Calculations on V₄AlSn (Cmmm, No. 65) with r2SCAN yield a largest spin moment within a sphere of 1.40 μB.

With r2SCAN, we obtain for YbMn₂Si₂ (I4/mmm, No. 139) a largest spin moment within a sphere of 3.28 μB.

With r2SCAN+U, we obtain for Ca₂MnO₃(PO₄) (Cm, No. 8) a largest spin moment within a sphere of 1.49 μB.

With r2SCAN, we obtain for Zr₄CoCu (P4/mmm, No. 123) a largest spin moment within a sphere of 1.54 μB.

With r2SCAN, we obtain for NaCoTiSe₃ (P2₁/m, No. 11) a largest spin moment within a sphere of 1.80 μB.

Calculations on Na2Np2O7 (P21/c) with r2SCAN+U yield a largest spin moment within a sphere of 0.86 μB and a best other order less best altermagnet of -3.2 meV per magnetic atom.

Calculations on V2SiO4 (Pnma) with r2SCAN+U yield a largest spin moment within a sphere of 2.27 μB, a mean spin splitting in the top 1 eV of filled states of 0.002 eV, a mean spin splitting in the bottom 1 eV of empty states of 0.007 eV and a best other order less best altermagnet of 0.1 meV per magnetic atom.

With r2SCAN, we obtain for YSc₂ (C2/m, No. 12) a largest spin moment within a sphere of 0.29 μB.

With r2SCAN+U, we obtain for Ca₂NiIrO₆ (C2/m, No. 12) a largest spin moment within a sphere of 1.67 μB.

With r2SCAN+U, we obtain for Bi₂CoPdO₆ (P2₁/c, No. 14) a largest spin moment within a sphere of 2.55 μB and a best other order less best altermagnet of -5.8 meV per magnetic atom.

Calculations on TlNpO₃ (P4/mbm, No. 127) with r2SCAN+U yield a largest spin moment within a sphere of 1.76 μB and a best other order less best altermagnet of -14 meV per magnetic atom.

Calculations on Na₄FeO₃ (P2₁/c, No. 14) with r2SCAN+U yield a largest spin moment within a sphere of 3.26 μB and a best other order less best altermagnet of -0.3 meV per magnetic atom.

With r2SCAN+U, we obtain for BiFeO4 (Cmmm) a largest spin moment within a sphere of 4.00 μB.

Calculations on Mn₂Au₃ (C2/m, No. 12) with r2SCAN yield a largest spin moment within a sphere of 4.19 μB.

With r2SCAN+rVV10, we obtain for BaMnSe₂ (P2₁/c, No. 14) a largest spin moment within a sphere of 4.18 μB, a mean spin splitting in the top 1 eV of filled states of 0.033 eV, a mean spin splitting in the bottom 1 eV of empty states of 0.031 eV and a best other order less best altermagnet of -0.1 meV per magnetic atom.

Calculations on Na₂Cu₂USe₄ (C2/m, No. 12) with r2SCAN yield a largest spin moment within a sphere of 2.04 μB.

Calculations on CuC₆O₄N₈H₄ (P1̄, No. 2) with r2SCAN+rVV10 yield a largest spin moment within a sphere of 0.68 μB.

With r2SCAN, we obtain for WMoCo₆ (Pmm2, No. 25) a largest spin moment within a sphere of 1.53 μB.

Calculations on Li₄MnSn₂Se₇ (Cc, No. 9) with r2SCAN+rVV10 yield a largest spin moment within a sphere of 4.29 μB, a mean spin splitting in the top 1 eV of filled states of 0.022 eV, a mean spin splitting in the bottom 1 eV of empty states of 0.036 eV and a best other order less best altermagnet of 0.2 meV per magnetic atom.

Calculations on SrCoF₅ (C2/c, No. 15) with r2SCAN+U yield a largest spin moment within a sphere of 3.10 μB, a mean spin splitting in the top 1 eV of filled states of 0.019 eV, a mean spin splitting in the bottom 1 eV of empty states of 0.014 eV and a best other order less best altermagnet of 0.0 meV per magnetic atom.

With r2SCAN+U, we obtain for NaZnMoF₆ (P3̄1c, No. 163) a largest spin moment within a sphere of 1.76 μB.

With r2SCAN, we obtain for MgIrNbO6 (P42nm) a largest spin moment within a sphere of 0.75 μB and a best other order less best altermagnet of -34 meV per magnetic atom.

With r2SCAN, we obtain for LaFeZn₁₁ (C2/m, No. 12) a largest spin moment within a sphere of 2.73 μB.

With r2SCAN, we obtain for NbV₂Sn (P4/mmm, No. 123) a largest spin moment within a sphere of 1.50 μB and a best other order less best altermagnet of -56 meV per magnetic atom.

With r2SCAN, we obtain for CoPt₉Zn₂ (P4/mmm, No. 123) a largest spin moment within a sphere of 2.33 μB.

With r2SCAN, we obtain for Li₂Ag₃OsO₆ (C2/m, No. 12) a largest spin moment within a sphere of 0.34 μB.

With r2SCAN+rVV10, we obtain for C₂H₈Co₃O₁₀S₂ (P2₁/c, No. 14) a largest spin moment within a sphere of 2.53 μB, a mean spin splitting in the top 1 eV of filled states of 0.005 eV, a mean spin splitting in the bottom 1 eV of empty states of 0.004 eV and a best other order less best altermagnet of 0.0 meV per magnetic atom.

Calculations on vanadium monosulfide (P6₃/mmc, No. 194) with r2SCAN yield a largest spin moment within a sphere of 2.22 μB and a best other order less best altermagnet of -163 meV per magnetic atom.

With r2SCAN+rVV10, we obtain for BaMg₂MnSe₄ (Cmcm, No. 63) a largest spin moment within a sphere of 4.07 μB.

Calculations on SrAg₂ZnF₈ (P1̄, No. 2) with r2SCAN yield a largest spin moment within a sphere of 0.56 μB.

With r2SCAN+rVV10, we obtain for YbBiCl6 (C2) a largest spin moment within a sphere of 0.86 μB.

Calculations on NH₄FeBP₂O₈(OH) (P2₁/c, No. 14) with r2SCAN+U yield a largest spin moment within a sphere of 4.04 μB, a mean spin splitting in the top 1 eV of filled states of 0.012 eV, a mean spin splitting in the bottom 1 eV of empty states of 0.001 eV and a best other order less best altermagnet of 0.3 meV per magnetic atom.